Calculated properties

Q: What does DD-PBE0 on HSE06 geometries give for a nearest-neighbor Zr_Al–H_i pair in corundum (aluminium oxide) (charge -2, spin 1, about C3 symmetry, nucleus: H with 1 Al at 1.61 Å and 1 Zr at 1.78 Å, part of the defect, 1.78 Å from the atom with the most spin)?
A: The isotropic ¹H hyperfine coupling a is -16.8 MHz, the axial ¹H hyperfine coupling b (A∥ = a + 2b) is 5.39 MHz and the net spin on the atom (in its Voronoi cell) is 0.127 electrons.

Task: estimate the DD-PBE0 on HSE06 geometries result for a nearest-neighbor La_Zr–H_i pair in zircon-type ZrSiO4 (charge +1, spin 1/2, about C1 symmetry, nucleus: H with 1 O at 0.99 Å, part of the defect, 5.44 Å from the atom with the most spin) (remark: this charge is never the stable one).
Answer: isotropic ¹H hyperfine coupling a -0.03 MHz, axial ¹H hyperfine coupling b (A∥ = a + 2b) 0.46 MHz and net spin on the atom (in its Voronoi cell) 0.000 electrons